tetragonal Ba₂CuIO₆ in I4/mmm by r2SCAN meta-GGA → O 2p electron count per atom (filled states) 5.0, DOS-weighted average of E − EF over occupied O 2p states -3.81 eV
tetragonal La₆MgAg in I4/mmm by r2SCAN meta-GGA → La 5d electron count per atom (filled states) 2.3, DOS-weighted average of E − EF over occupied La 5d states -1.02 eV, La 4f electron count per atom (filled states) 0.1, DOS-weighted average of E − EF over occupied La 4f states -0.69 eV, Ag 4d electron count per atom (filled states) 9.7, DOS-weighted average of E − EF over occupied Ag 4d states -4.76 eV
monoclinic Cs₃Ge₂S₄ in C2/c by r2SCAN+rVV10 → Cs 5p electron count per atom (filled states) 6.0, DOS-weighted average of E − EF over occupied Cs 5p states -8.95 eV, Ge 4s electron count per atom (filled states) 1.6, DOS-weighted average of E − EF over occupied Ge 4s states -7.91 eV, Ge 4p electron count per atom (filled states) 2.2, S 3p electron count per atom (filled states) 4.8
cubic HoMn₂ in Fd3̄m by r2SCAN meta-GGA → Ho 5d electron count per atom (filled states) 2.4, DOS-weighted average of E − EF over occupied Ho 5d states -1.72 eV, Mn 3d electron count per atom (filled states) 5.5, DOS-weighted average of E − EF over occupied Mn 3d states -3.30 eV
orthorhombic FeRhIr₄ in Pmmm by r2SCAN meta-GGA → Fe 3d electron count per atom (filled states) 6.5, DOS-weighted average of E − EF over occupied Fe 3d states -3.35 eV, Rh 4d electron count per atom (filled states) 8.2, DOS-weighted average of E − EF over occupied Rh 4d states -3.33 eV, Ir 5d electron count per atom (filled states) 7.9, DOS-weighted average of E − EF over occupied Ir 5d states -3.84 eV
triclinic Bi₄CoFe₃O₁₂ in P1 by r2SCAN+U → Bi 6s electron count per atom (filled states) 1.8, occupied Bi 6s band centre relative to the VBM -8.41 eV, Bi 6p electron count per atom (filled states) 1.3, occupied Bi 6p band centre relative to the VBM -3.64 eV, Co 3d electron count per atom (filled states) 6.8, occupied Co 3d band centre relative to the VBM -4.67 eV
monoclinic CsK₂InO₃ in C2/m by r2SCAN meta-GGA → In 5p electron count per atom (filled states) 0.9, occupied In 5p band centre relative to the VBM -1.68 eV, O 2p electron count per atom (filled states) 5.2, occupied O 2p band centre relative to the VBM -0.76 eV
tetragonal LaPt₂O₄ in I4₁/a by r2SCAN meta-GGA → O 2p electron count per atom (filled states) 4.8, DOS-weighted average of E − EF over occupied O 2p states -4.15 eV
triclinic Ba₂Co₄O₇Cl in P1̄ by r2SCAN+U → O 2p electron count per atom (filled states) 5.1, DOS-weighted average of E − EF over occupied O 2p states -3.81 eV
orthorhombic CuGaZrS₃ in Cmcm by r2SCAN meta-GGA → Cu 3d electron count per atom (filled states) 9.6, occupied Cu 3d band centre relative to the VBM -2.69 eV, Ga 4s electron count per atom (filled states) 1.9, occupied Ga 4s band centre relative to the VBM -3.99 eV, Ga 4p electron count per atom (filled states) 1.0, Zr 4d electron count per atom (filled states) 2.7
monoclinic C₁₁H₂₂N₂S₄ in P2₁ by r2SCAN+rVV10 → C 2p electron count per atom (filled states) 2.9, occupied C 2p band centre relative to the VBM -5.40 eV, H 1s electron count per atom (filled states) 0.7, occupied H 1s band centre relative to the VBM -5.55 eV, N 2p electron count per atom (filled states) 3.2, occupied N 2p band centre relative to the VBM -5.67 eV
orthorhombic Mg₂Pt₂In in Immm by r2SCAN meta-GGA → Pt 5d electron count per atom (filled states) 9.2, DOS-weighted average of E − EF over occupied Pt 5d states -3.51 eV, In 5s electron count per atom (filled states) 1.4, DOS-weighted average of E − EF over occupied In 5s states -6.25 eV, In 5p electron count per atom (filled states) 2.7, DOS-weighted average of E − EF over occupied In 5p states -3.63 eV
RbNa2AsO4 in I-42m by r2SCAN meta-GGA → O 2p electron count per atom (filled states) 5.1, occupied O 2p band centre relative to the VBM -1.40 eV
monoclinic Ba₈IrPtAu₂ in P2/m by r2SCAN meta-GGA → Au 5d electron count per atom (filled states) 9.9, DOS-weighted average of E − EF over occupied Au 5d states -4.81 eV
orthorhombic Y₄O₄Te₃ in Amm2 by r2SCAN meta-GGA → Te 5p electron count per atom (filled states) 4.4, occupied Te 5p band centre relative to the VBM -3.29 eV
Tl2YbP4O12 in I-4 by r2SCAN meta-GGA → Yb 4f electron count per atom (filled states) 13.9, occupied Yb 4f band centre relative to the VBM -0.06 eV, P 3p electron count per atom (filled states) 0.8, occupied P 3p band centre relative to the VBM -9.40 eV, O 2p electron count per atom (filled states) 4.5, occupied O 2p band centre relative to the VBM -7.71 eV
tetragonal LaNiN in P4₂/mmc by r2SCAN meta-GGA → N 2p electron count per atom (filled states) 4.1, DOS-weighted average of E − EF over occupied N 2p states -4.26 eV
Y2Pt3Zn in P63/mmc by r2SCAN meta-GGA → Y 4d electron count per atom (filled states) 2.2, DOS-weighted average of E − EF over occupied Y 4d states -2.99 eV, Pt 5d electron count per atom (filled states) 9.0, DOS-weighted average of E − EF over occupied Pt 5d states -3.76 eV, Zn 3d electron count per atom (filled states) 10, DOS-weighted average of E − EF over occupied Zn 3d states -7.51 eV
triclinic Cd₄Te₃O₁₁(TeO₃) in P1̄ by r2SCAN meta-GGA → Cd 4d electron count per atom (filled states) 9.9, occupied Cd 4d band centre relative to the VBM -6.05 eV, Te 5s electron count per atom (filled states) 1.0, occupied Te 5s band centre relative to the VBM -8.69 eV, Te 5p electron count per atom (filled states) 1.6, occupied Te 5p band centre relative to the VBM -4.69 eV
hexagonal Mo₃Te₄Se₂ in P6̄m2 by r2SCAN+rVV10 → Mo 4d electron count per atom (filled states) 5.4, occupied Mo 4d band centre relative to the VBM -2.51 eV, Te 5s electron count per atom (filled states) 1.8, occupied Te 5s band centre relative to the VBM -11.25 eV, Te 5p electron count per atom (filled states) 4.1, occupied Te 5p band centre relative to the VBM -3.04 eV
orthorhombic LaAu₅Ga₂ in Immm by r2SCAN meta-GGA → La 5d electron count per atom (filled states) 2.0, DOS-weighted average of E − EF over occupied La 5d states -2.79 eV, La 4f electron count per atom (filled states) 0.2, DOS-weighted average of E − EF over occupied La 4f states -2.04 eV, Au 5d electron count per atom (filled states) 9.6, DOS-weighted average of E − EF over occupied Au 5d states -4.73 eV
monoclinic Zr₂Au₃Al₂ in C2/m by r2SCAN meta-GGA → Zr 4d electron count per atom (filled states) 3.1, DOS-weighted average of E − EF over occupied Zr 4d states -2.04 eV, Au 5d electron count per atom (filled states) 9.6, DOS-weighted average of E − EF over occupied Au 5d states -5.58 eV, Al 3p electron count per atom (filled states) 2.6, DOS-weighted average of E − EF over occupied Al 3p states -3.55 eV
monoclinic CeCoGa in C2/m by r2SCAN meta-GGA → Ga 4s electron count per atom (filled states) 1.1, DOS-weighted average of E − EF over occupied Ga 4s states -6.88 eV, Ga 4p electron count per atom (filled states) 2.1, DOS-weighted average of E − EF over occupied Ga 4p states -2.60 eV
monoclinic C₁₂H₂₀CoN₆O₈S₂ in C2/m by r2SCAN+rVV10 → Co 3d electron count per atom (filled states) 7.2, occupied Co 3d band centre relative to the VBM -1.97 eV, C 2p electron count per atom (filled states) 2.5, occupied C 2p band centre relative to the VBM -6.20 eV, O 2p electron count per atom (filled states) 4.8, occupied O 2p band centre relative to the VBM -5.05 eV
orthorhombic HfRh₆In₅ in Cmmm by r2SCAN meta-GGA → In 5p electron count per atom (filled states) 2.0, DOS-weighted average of E − EF over occupied In 5p states -4.10 eV
orthorhombic Y₄NiGe₈ in Pmm2 by r2SCAN meta-GGA → Ge 4p electron count per atom (filled states) 2.8, DOS-weighted average of E − EF over occupied Ge 4p states -2.83 eV
orthorhombic SrInBi in Pnma by r2SCAN+rVV10 → In 5s electron count per atom (filled states) 1.2, DOS-weighted average of E − EF over occupied In 5s states -6.15 eV, In 5p electron count per atom (filled states) 2.2, Bi 6s electron count per atom (filled states) 1.7, DOS-weighted average of E − EF over occupied Bi 6s states -11.11 eV, Bi 6p electron count per atom (filled states) 4.2
SrLa2Se4 in Cmcm by r2SCAN+rVV10 → La 5d electron count per atom (filled states) 1.8, La 4f electron count per atom (filled states) 0.2, occupied La 4f band centre relative to the VBM -0.94 eV, Se 4p electron count per atom (filled states) 4.9, occupied Se 4p band centre relative to the VBM -1.41 eV
orthorhombic La₃Y₂Au₃ in Immm by r2SCAN meta-GGA → Au 5d electron count per atom (filled states) 9.5, DOS-weighted average of E − EF over occupied Au 5d states -4.90 eV
cubic Bi₂Co₂O₇ in Fd3̄m by r2SCAN+U → O 2p electron count per atom (filled states) 4.9, DOS-weighted average of E − EF over occupied O 2p states -3.51 eV
triclinic Fe₂Co₅ in P1̄ by r2SCAN meta-GGA → Fe 3d electron count per atom (filled states) 6.7, DOS-weighted average of E − EF over occupied Fe 3d states -3.08 eV, Co 3d electron count per atom (filled states) 7.7, DOS-weighted average of E − EF over occupied Co 3d states -3.21 eV
tetragonal VW₂ in I4/mmm by r2SCAN meta-GGA → V 3d electron count per atom (filled states) 3.9, DOS-weighted average of E − EF over occupied V 3d states -1.71 eV, W 5d electron count per atom (filled states) 5.0, DOS-weighted average of E − EF over occupied W 5d states -2.48 eV